Computed values

With r²SCAN+SOC, we obtain for CrZn2Al8 (C2/m) an orbital moments (spins along [0.23 0 1], Cr) of -0.008 μB and an orbital moments (spins along b, Cr) of -0.008 μB.